## otherwise unpassivated GaSb(110) surface, reaction AsH2* → AsH* + H* (decomposition of an adsorbed fragment; the group's H moves to a surface Sb atom that is three or more bonds from its site, and its As atom bonds to a surface Ga atom that is two bonds from its site) at two bonded surface atoms (Ga-AsH2 and Sb-H), slab model with a 1.58 nm² lateral cell
rev-vdW-DF2//r²SCAN+rVV10 results
remark: r2SCAN+rVV10 missed its lab check on barriers; the surface rearranged as it relaxed
forward activation energy: 1.38 eV
reverse reaction barrier: 0.23 eV

## shorted metal-ferroelectric-metal structure of Pca2_1 ZrO2(001) with Ti-terminated TiN(111) as top and bottom electrodes, 8 cation planes thick, rock-salt TiN strained to fit the film, abrupt single-domain model, polarization counted from cubic fluorite, with 1/2 O removed for each outermost cation at its top interface, polarized away from the top interface
RPBE on r²SCAN+rVV10 geometries results
remark: the same calculation in HSE06 missed its lab check
electron Schottky barrier height with polarization pointing away from the interface: 0.72 eV
electron barrier Φe at the interface with positive bound polarization charge: 0.55 eV
hole barrier height for polarization directed away from the interface: 3.27 eV
hole injection barrier at the electrode to which the polarization points: 3.43 eV

## wurtzite gallium nitride [P6_3mc, No. 186], Zn_Ga-Mg_Ga pair, charge 0, spin 1, about Cs symmetry, nucleus: Ga with 4 N at 1.91 to 1.96 Å, 3.88 Å from the atom with the most spin, mean of 2 alike
HSE results
remark: probably depends on the cell's size; the isotropic part lacks core polarization
isotropic hyperfine parameter a(⁶⁹Ga): -21.8 MHz
⁶⁹Ga anisotropic hyperfine parameter b (A∥ = a + 2b): 1.09 MHz

## ruthenium [P6_3/mmc, No. 194], pair of Mn atoms, each substituting for Ru,, 96-site supercell, 3.78 Å apart on lattice sites 3.79 Å apart, 4 shared host neighbours, parallel moments
r²SCAN results
relaxation volume change ΔV_rel on pairing: 0.0 Å^3
maximum host-atom displacement: 0.01 Å
net Bader charge of manganese: 0.68 e
d_min(Mn-Ru): 2.64 Å
off-centre shift of manganese relative to its lattice site: 0.00 Å

## isolated slab with 6 metal-atom layers built from bulk P21/c Hf0.5Zr0.5O2 in the (-111) orientation, Hf and Zr in alternate planes, 2×1 cell, bare, doped with 2 Y for Hf and 1 O vacancy per 88 Å² cell, dopants in the second cation layer
r²SCAN+rVV10 results
remark: not checked against measurements; includes a move of the O vacancy to the surface
layer-resolved mean bond-vector change on doping, cation layer 1 from the dopant side: 0.46 Å
layer-resolved mean bond-vector change on doping, cation layer 2 from the dopant side: 0.27 Å
layer-resolved mean bond-vector change on doping, cation layer 3 from the dopant side: 0.11 Å
layer-resolved mean bond-vector change on doping, cation layer 4 from the dopant side: 0.05 Å
layer-resolved mean bond-vector change on doping, cation layer 5 from the dopant side: 0.02 Å
layer-resolved mean bond-vector change on doping, cation layer 6 from the dopant side: 0.01 Å

## (110) surface of MgF2, ligand transfer F* + AlCl(CH3)2 → Cl* + AlF(CH3)2, which hands Cl to a top Mg atom (originally bonded to 5 F), periodic surface cell, 1.58 nm² in area
ωB97M-V//r²SCAN+rVV10 results
remark: not checked against measurements
lowest bound-state energy found, referenced to the separated reactants: -2.10 eV

## bare (110)-oriented molybdenum surface, surface Mo atom (bonded to 10 Mo, and to 2 C and Co of the adsorbate; 0.2 Å below the adsorbate-free surface's top heavy atom) beside intact adsorbed Co(CO)3(NO), areal coverage of 0.89 per square nanometer
r²SCAN+rVV10 results
shortest Mo–Mo bond: 2.59 Å
longest Mo–Mo bond length: 3.19 Å
closest Mo–C contact distance to the adsorbate: 2.19 Å
Mo-C bond length to adsorbate (max): 2.20 Å
Mo–Co bond length to the adsorbate: 2.56 Å

## polar Pca2_1 Hf0.5Zr0.5O2(001) slab between two RuAl(110) electrodes held at the same potential, 8 cation planes thick, ordered alloy, CsCl-type RuAl strained to fit the film, abrupt single-domain model, polarization counted from cubic fluorite, with 1/2 O added and 1/2 H added for each outermost cation at its top interface, polarized away from the top interface, at the interface that the polarization points away from
r²SCAN+rVV10 results
remark: not checked against measurements
number of contacts per unit area between film O and electrode Ru atoms: 17.7 per nm²
shortest O(film)–Ru(electrode) distance: 2.06 Å
average O(film)–Ru(electrode) bond length: 2.20 Å
number of contacts per unit area between film Hf and electrode Ru atoms: 6.3 per nm²
shortest Hf(film)–Ru(electrode) distance: 2.84 Å
average Hf(film)–Ru(electrode) bond length: 3.36 Å